r2SCAN+rVV10 run on FeNi2Pt (space group P4/mmm) finished: net magnetic moment = 1.3 μB per atom
hybrid DFT (HSE06) run on thallium rhodium tin bromide (TlRhSnBr6) (space group No. 1) finished: calculated least direct gap = 2.40 eV
r2SCAN+U+rVV10 run on manganese indium chloride (MnIn2Cl4) (space group No. 139) finished: largest atomic moment = 4.42 μB, magnetisation = 0.00 T, lead of parallel spins over the best other order = -36.2 meV per magnetic atom
DFT (r2SCAN) run on Ti3SiC4 (space group No. 71) finished: density = 4.76 g/cm³, cohesive energy = 6.51 eV/atom, states at Fermi level = 0.36 per eV per atom